Calculated properties

Formula  Space group  System  Functional  Remark  Result
4H-SiC  #186  vanadium at the Si position, 4H polytype, charge +1, on the Si site with 4 C at 1.89 to 1.90 Å, atom: C with 1 V at 1.91 Å and 3 Si at 1.91 Å, 1.9 Å from the defect  PBEsol ΔSCF on r²SCAN geometries  such values missed their lab check  C 1s binding energy shift with respect to the corresponding site in the pristine bulk 0.45 eV; C 1s binding energy minus its site-averaged value in the defect-free lattice 0.43 eV
gas-phase protolysis NbH3Cp2 + N2H4 → NbH3(NH2NH)Cp + CpH  -  -  PBE0-D3(BJ)//ωB97X-D3(BJ)  the same calculation in ωB97M-V missed its lab check on activation energies  activation enthalpy at 298 K relative to the separated reactants on the singlet surface 118.2 kJ/mol
planar-constrained hexagonal h-AlN with 16.7% of the cations replaced by Ca and 16.7% by Si  -  clamped to the wurtzite phase's (0001) plane at -1% biaxial strain, one quasi-random Al32Ca8Si8N48 cell  HSE06 on r²SCAN+rVV10 geometries  this method missed its lab check  theoretical electronic band gap (counting any defect levels) 3.07 eV
amorphous In-Ga-Zn oxide (In:Ga:Zn = 5:1:3)  -  Zn atom (bonded to 4 O; 3.35 Å from the defect) at interstitial H (charge -1; as H on metal; nearest metals In at 1.8 Å, In at 1.9 Å, Zn at 2.8 Å, Ga at 2.9 Å and Zn at 3.2 Å)  r2SCAN  such values missed their lab check; a learned potential made the glass; usually not the lowest form at this charge  zinc-67 quadrupolar coupling C_Q -28.9 MHz; asymmetry parameter η of the electric field gradient tensor 0.84
O_i near the a-HfO2/1L-WSe2 interface  -  0.2 Å into the monolayer WSe2 from interface 1, bonded to 1 Hf + 1 Se at charge 0, bonded to 3 Hf at charge -2, Fermi level at the VBM of monolayer WSe2, against O2 molecules  HSE06+D3(BJ)  one site in one model; the defect moves or rebonds away from this site; its depth differs with its charge; not checked against measurements  formation energy for a defect charge of -2 -0.93 eV
otherwise clean Si0.75Ge0.25(001)-2×1  -  band of the Si-Cl stretch of Cl bonded to Si (one mode per cell) at the reacting site before the step Cl* + H* → HCl(g) (at neighbouring atoms of two dimers in one row (Si-Cl and Si-H)), 2.4 nm² cell  PBEsol  not checked against measurements  infrared intensity I_⊥ (per cell, field perpendicular to the surface plane) 24 km/mol
bare Au(100) following hydrogen adsorption, 0.7 × 10¹⁴ cm⁻² H added  -  1.34 nm² cell  r²SCAN+rVV10  this method missed its lab check on level shifts  electronic work function 5.13 eV; change in surface work function compared with the surface before modification 0.00 eV
N(CH3)3 release from AlH3(N(CH3)3)* on Ru(0001) precovered with 11.8 F per nm², leaving AlH3* and N(CH3)3*  -  1.02 nm² cell  harmonic transition-state theory on r²SCAN+rVV10//rev-vdW-DF2  the same calculation in rev-vdW-DF2 missed its lab check on clean surfaces' barriers; an adsorbed state may be short-lived; it may split as it lands; only an estimate, as no saddle converged; may be too fast, as any rise to the separated fragments isn't counted  log10 of the forward rate constant in s⁻¹ at 200 °C -16.6; log10 of the forward rate constant in s⁻¹ at 300 °C -11.2; log10 of the forward rate constant in s⁻¹ at 400 °C -7.4
stibnite Sb2S3  #62  F at the S position, on the 4c site with 3 Sb neighbours at a mean 2.75 Å  HSE06  -  shortest F–Sb separation, defect charge +1 1.99 Å; fluorine displacement from the lattice site in the +1 charge state 0.58 Å; shortest F–Sb separation, defect charge -1 1.99 Å; fluorine displacement from the lattice site in the -1 charge state 1.07 Å
theta-Al2O3  -  pair made of F at the O position and Mg at the Al position, in its lowest form at each charge  DD-r²SCAN  the supercell may bias an open shell's anisotropy; not checked against measurements  lowest eigenvalue of the elastic dipole tensor in charge state +1, with the Fermi level at the VBM (positive for lattice expansion) 5.2 eV; median eigenvalue of P_ij for q = +1 and E_F = E_v (positive = lattice expansion) 11.2 eV; P_max(q = +1, E_F = E_VBM), largest eigenvalue of the elastic dipole tensor (positive = expansion) 11.7 eV
Mo2C  Pbcn  cleavage on the (001) plane, ζ-Fe2N-type structure, axes a < c < b, a cut that shares one atomic plane's atoms between the two sides, with C outermost on both sides  r2SCAN  this cut was chosen for its relaxed work, and a flat one may break fewer bonds  normal traction T_n at rigid opening δ = 0.15 Å 25.2 GPa; normal traction T_n at rigid opening δ = 0.3 Å 40.3 GPa; normal traction T_n at rigid opening δ = 0.45 Å 48.1 GPa; normal traction T_n at rigid opening δ = 0.6 Å 50.6 GPa; normal traction T_n at rigid opening δ = 0.8 Å 48.6 GPa; normal traction T_n at rigid opening δ = 1.05 Å 41.5 GPa
Hf0.75Zr0.25O2 (polar orthorhombic Pca2₁) doped with Ca on 3.12% of the cation sublattice and charge-balanced by vacancies on 1.56% of O sites  -  stress-free, one quasi-random Hf23Zr8CaO63 cell, uniform polarization reversal with the polar and spacer layers swapping roles  r²SCAN+rVV10  this method missed its lab check; another path to the same state is lower; real films switch at far lower fields  intrinsic coercive field from max. dE/dP along the path, forward switching 17.3 MV/cm; intrinsic switching field from the maximum slope of the energy path, backward 15.6 MV/cm
gas-phase dissociation NMe3⁺ → NMe2⁺ (rearranged) + CH3  -  parent molecule: trimethylamine  ωB97M-V//ωB97X-D3(BJ)  not checked against measurements  dissociation energy D_0 1.32 eV
InAlP2 (space group P-4m2) in which Zn replaces 3.12% of the In atoms (3.4×10²⁰ cm⁻³)  -  ordered alloy, periodic array of neutral dopants, at the undoped r2SCAN lattice, no spin-orbit coupling  TASK on r²SCAN geometries  not checked against measurements  number of free holes per dopant atom 1
Hf on Si's site near the interface of Hf0.5Zr0.5O2/SiO2 on Si(001)  -  0.1 Å into the amorphous Hf0.5Zr0.5O2 from interface 2, the first interface of SiO2 with Hf0.5Zr0.5O2, at a site bonded to 4 O  HSE06  one site in one model; this method missed its lab check  isotropic HFCC (91Zr) of the atom with the largest spin population, charge state -1 -27.6 MHz
overall reaction 3 MoI4(g) + 13 SiCl4(g) + 8 H2(g) ⟶ Mo3Si(s) + 12 SiCl3I(g) + 16 HCl(g)  -  -  optB88-vdW//rev-vdW-DF2  this method missed its lab check, putting depositions too far uphill  E_elec(products) − E_elec(reactants) 7.86 eV; reaction free energy at 200 °C with each gas at 1 bar 4.43 eV; reaction free energy at 300 °C with each gas at 1 bar 3.70 eV; reaction free energy at 400 °C with each gas at 1 bar 2.99 eV
rhombohedral LaAlO3  R-3c  Ta on Al's site, in the growth that favours it most, with chemical potentials relative to the elements of 0 eV for Ta and -1.61 eV for Al  r²SCAN with HSE06 band edges  not checked against measurements  formation energy E_f of the defect with charge +2 for a Fermi level at the top of the valence band -6.73 eV; formation energy with the Fermi level at midgap -1.41 eV
Co(0001) (clean surface)  -  O atom (in C4O4W; bonded to C, and to Co of the surface) of the adsorbed product of the step W(CO)5* → W(CO)4* + CO* (earlier: W(CO)6 dissociates at its bond to CO), coverage 1.19 per nm²  RPBE ΔSCF on r²SCAN+rVV10 geometries  its lab check passed, but had no case like this; the product may have lower forms  E_B(O 1s) (E_F = 0, calibrated to one experimental line) 531.01 eV
In-Ga-O in the amorphous phase (In:Ga at. ratio 1:1)  -  nearest metal to an H on metal at an O vacancy holding two H (charge 0)  LAK on r²SCAN geometries  such values missed their lab check; a learned potential made the glass; some sites include a lasting rearrangement of the glass  arithmetic mean of the unsigned ⁷¹Ga quadrupole couplings C_Q (eQV_zz/h) at 9 such gallium sites 19.8 MHz; minimum magnitude of C_Q(⁷¹Ga) over 9 such Ga sites 12.3 MHz; greatest absolute value of e²qQ/h (C_Q) for ⁷¹Ga among 9 such sites occupied by gallium 31.1 MHz; 1σ width of the distribution of ⁷¹Ga quadrupolar coupling magnitudes C_Q over 9 sites where that atom is gallium 5.6 MHz; average absolute ⁷¹Ga C_Q of the 6 Ga sites with 3 O bonds and 1 H bonds 18.8 MHz; average absolute ⁷¹Ga C_Q of the 3 Ga sites with 4 O bonds and 1 H bonds 21.9 MHz
TS(Co(CO)3 + CH3OH → CoH(CH3O)(CO)3, gas-phase oxidative addition)  -  doublet path  ωB97X-D3(BJ)  -  modulus of the imaginary frequency ω‡ 1001 cm^-1; overall charge on the first reactant's atoms by Hirshfeld (stockholder) partitioning 0.17 e; net spin population (α − β) on the first reactant moiety 1.06
freestanding anatase (I41/amd) TiO2 (101) slab with 6 cation layers  -  2×1 cell, bare, doped with 2 Sm for Ti and 1 O vacancy per 39 Å² cell, dopants in the outermost cation layer  PBEsol on r²SCAN+rVV10 geometries  not checked against measurements  solution energy (taking up bixbyite Sm2O3 and giving off rutile TiO2) 0.614 eV per Sm; change in E_vac(dopant side) − E_vac(far side) due to doping -1.51 eV
low-density a-SiO2  -  reaction Si-O + H2 → Si-H + H-O of one molecule with one Si-O bond, at one 1.64 Å bond picked for a low product, with the attacked Si bonded to 4 O, and the leaving O to 2 Si at an angle of 134° to the bond, at the transition state  r²SCAN+rVV10  the glass is a bond-switching model  imaginary vibrational frequency with the remaining glass atoms frozen 988 cm^-1; Si(attacked)–O(leaving) distance 1.97 Å; Si–H distance (attacked atom to the molecule's attacking atom) 1.67 Å; internuclear distance r between the attacking and transferred H atoms of the molecule 1.05 Å; distance between the leaving-group oxygen and the transferring hydrogen 1.18 Å
InF3(01-12)  -  ligand transfer F* + BBr3 → Br* + BFBr2, which hands Br to a top In atom (originally bonded to 6 F), 1.17 nm² cell  ωB97M-V//r²SCAN+rVV10  r2SCAN+rVV10 missed its lab check on barriers; a more strongly bound state lies off this path; includes a rearrangement after desorption; no saddle was found  E_a,overall (largest rise from any state to a later one, incl. desorption) 0.34 eV
the reaction SiCl4* → SiCl3* + Cl* on Si-terminated MnP-type RhSi(011) (axes b < a < c) precovered with 10.1 F per nm²  -  1.58 nm² cell  harmonic transition-state theory on rev-vdW-DF2  this method missed its lab check on clean surfaces' barriers; the surface itself rearranges; the layer rearranges into a lower form than its reference; the layer has a lower arrangement that the search missed; the saddle has no imaginary mode on a rigid slab; counts from the reactant's rearranged layer; the top may be too high, as its layer is in a higher form than the reactant's; may include a further rebuilding of the surface; the saddle is mainly another motion than the bond's breaking; may be too fast, as any rise to the separated fragments isn't counted  log10 of the forward rate constant in s⁻¹ at 200 °C -10.7; log10 of the forward rate constant in s⁻¹ at 300 °C -6.7; log10 of the forward rate constant in s⁻¹ at 400 °C -3.9